According to phonons at Γ and the response to a field (r2SCAN+rVV10), Ge5Te3SeS (space group R3m) (temperature: 300, bands: hse06, carriers: electrons, doping: 19) has a DC dielectric constant specified in the AMSET settings of 98.9 and a ħω_po of 21 meV.
According to r2SCAN, SrPo3 (space group C2/m) has a formation energy of -0.77 eV/atom.
At the r2SCAN level, Lu3Al(TeO6)(BO3)2 (space group R3) (temperature: 300) shows a lattice thermal conductivity along the most conductive direction at 300 K (BTE, r2SCAN) of 7.65 W/(m K), an isotopically pure average lattice thermal conductivity at 300 K (r2SCAN, BTE) of 7.36 W/(m K), a Γ_4ph/Γ_total of heat-carrying phonons at 300 K (r2SCAN, BTE) of 3.7 %, a r2SCAN BTE mean free path Λ50 at 50% thermal conductivity accumulation at 300 K of 61.6 nm, an a-axis lattice thermal conductivity at 300 K (r2SCAN, phonon BTE) of 7.65 W/(m K) and a lattice thermal conductivity along the b axis at 300 K (BTE, r2SCAN) of 7.65 W/(m K).
According to r2SCAN, enstatite (magnesium metasilicate) has a modulus of rigidity of 79 GPa and an E of 191 GPa. In experiments on it, the shear modulus is 75.4 GPa (enstatite). In experiments on MgSiO3 (phase not stated), the Young's modulus is 90 GPa (ceramic).
At the r2SCAN level, Zr2CoGa8 (space group P4/mmm, tetragonal) shows a net magnetic moment μ of 0.00 μB/atom.
According to r2SCAN+rVV10, the (0001) surface of sodium metavanadate (NaVO3) (space group R-3, rhombohedral) has a surface energy γ of 0.63 J m-2.
At the r2SCAN+rVV10 level, Y2Mg2Ru (space group I4/mmm) shows a theoretical bandgap energy of 0.00 eV.
According to r2SCAN, Zr3AlB5 (space group R32, rhombohedral) has a formation energy of -0.77 eV/atom.